When Zr_{i}⁰ in ZrNCl (zirconium nitride chloride) (R-3m, #166) (24-site supercell, all Δμ = 0 relative to the elemental phases) is calculated with MACE-MPA-0 (machine-learned potential) (remark: doubtful: it includes the strain energy of another functional's geometry), the formation energy is 2.94 eV.